r2SCAN on r2SCAN+rVV10 geometries gives a surface Ru atom (bonded to H and 9 Ru; level with the adsorbate-free surface's top heavy atom; one of 3 alike) beside the adsorbed product of the step H2O → OH* + H* (H2O dissociates at a bond to H) on clean Ru(0001) surface (coverage 0.99 per nm²) (remark: the product may have lower forms) a ground-state QTAIM charge of Ru of 0.02 e, a q_Bader(Ru) with the core hole (hole charge included) of -0.26 e and a max–min spread in initial-state Ru 3d5/2 chemical shifts among like atoms of 0.09 eV. LDA gives o-Hf0.5Zr0.5O2 (Pca2₁, polar) ((001) film at 0% biaxial strain, one quasi-random Hf16Zr16O64 cell, uniform polarization reversal with oxygen crossing the cation planes, through Pbcm) (remark: not checked against measurements) a polarization reversal barrier of 150.6 meV per formula unit and a Ps = ΔP/2 along the c axis of 66.8 μC/cm2.